DFT results

Within r2SCAN meta-GGA, Ca3Ga4Si2 (C2/m) is found to have an Im ε_inter at ħω = 3 eV of 18 and an Im ε_inter at ħω = 5 eV of 6.9. Sc5IrPt2In2 (P4/mbm) was studied in r2SCAN meta-GGA, where its Im ε_inter at ħω = 0.5 eV equals 74, its Im ε_inter at ħω = 0.75 eV equals 57, its Im ε_inter at ħω = 1 eV equals 35, its Im ε_inter at ħω = 1.25 eV equals 29, its Im ε_inter at ħω = 1.5 eV equals 31 and its Im ε_inter at ħω = 2 eV equals 21. Within r2SCAN meta-GGA, lautite (CuAsS) (Pnma) is found to have an Im ε_inter at ħω = 0.5 eV of 1.8, an Im ε_inter at ħω = 0.75 eV of 4.4, an Im ε_inter at ħω = 1 eV of 7.3, an Im ε_inter at ħω = 1.25 eV of 7.8, an Im ε_inter at ħω = 1.5 eV of 7.4 and an Im ε_inter at ħω = 2 eV of 7.0. Within r2SCAN+rVV10, La8As4Se3S (R-3m) is found to have an Im ε_inter at ħω = 0.5 eV of 1.7, an Im ε_inter at ħω = 0.75 eV of 0.64, an Im ε_inter at ħω = 1 eV of 0.28, an Im ε_inter at ħω = 1.25 eV of 0.19, an Im ε_inter at ħω = 1.5 eV of 0.23 and an Im ε_inter at ħω = 2 eV of 1.1. Within r2SCAN meta-GGA, ScMg2In (P4/mmm) is found to have an Im ε_inter at ħω = 3 eV of 14 and an Im ε_inter at ħω = 5 eV of 6.1. Y4Pt3Zn (Imm2) was studied in r2SCAN meta-GGA, where its Im ε_inter at ħω = 3 eV equals 12 and its Im ε_inter at ħω = 5 eV equals 6.7. Within r2SCAN+rVV10, In2TiTa2Se6 (C2/m) is found to have an Im ε_inter at ħω = 0.5 eV of 27, an Im ε_inter at ħω = 0.75 eV of 14, an Im ε_inter at ħω = 1 eV of 11, an Im ε_inter at ħω = 1.25 eV of 11, an Im ε_inter at ħω = 1.5 eV of 11 and an Im ε_inter at ħω = 2 eV of 11. YPd4Cu3 (P4/mmm) was studied in r2SCAN meta-GGA, where its Im ε_inter at ħω = 3 eV equals 16 and its Im ε_inter at ħω = 5 eV equals 5.4. Within r2SCAN meta-GGA, Sc6SnGe2Se3 (C2/m) is found to have an Im ε_inter at ħω = 3 eV of 10 and an Im ε_inter at ħω = 5 eV of 7.9. HfTiRuIr (F-43m) was studied in r2SCAN meta-GGA, where its Im ε_inter at ħω = 3 eV equals 21 and its Im ε_inter at ħω = 5 eV equals 14. Pd4Ga3 (R-3) was studied in r2SCAN meta-GGA, where its Im ε_inter at ħω = 3 eV equals 11 and its Im ε_inter at ħω = 5 eV equals 7.1. Ca3Rh2Ag (P4/mmm) was studied in r2SCAN meta-GGA, where its Im ε_inter at ħω = 0.5 eV equals 50, its Im ε_inter at ħω = 0.75 eV equals 61, its Im ε_inter at ħω = 1 eV equals 38, its Im ε_inter at ħω = 1.25 eV equals 23, its Im ε_inter at ħω = 1.5 eV equals 19 and its Im ε_inter at ħω = 2 eV equals 10. Within r2SCAN meta-GGA, Ag5PTe2S4 (Amm2) is found to have an Im ε_inter at ħω = 3 eV of 6.6 and an Im ε_inter at ħω = 5 eV of 7.3. Within r2SCAN meta-GGA, NiPd3Cu12 (P4/mmm) is found to have an Im ε_inter at ħω = 3 eV of 9.3 and an Im ε_inter at ħω = 5 eV of 5.7. Sr2Pd6GaGe (C2/m) was studied in r2SCAN meta-GGA, where its Im ε_inter at ħω = 0.5 eV equals 49, its Im ε_inter at ħω = 0.75 eV equals 32, its Im ε_inter at ħω = 1 eV equals 22, its Im ε_inter at ħω = 1.25 eV equals 17, its Im ε_inter at ħω = 1.5 eV equals 15 and its Im ε_inter at ħω = 2 eV equals 17. Within r2SCAN meta-GGA, Pd4SbAs (Cmc21) is found to have an Im ε_inter at ħω = 0.5 eV of 93, an Im ε_inter at ħω = 0.75 eV of 63, an Im ε_inter at ħω = 1 eV of 43, an Im ε_inter at ħω = 1.25 eV of 36, an Im ε_inter at ħω = 1.5 eV of 30 and an Im ε_inter at ħω = 2 eV of 18.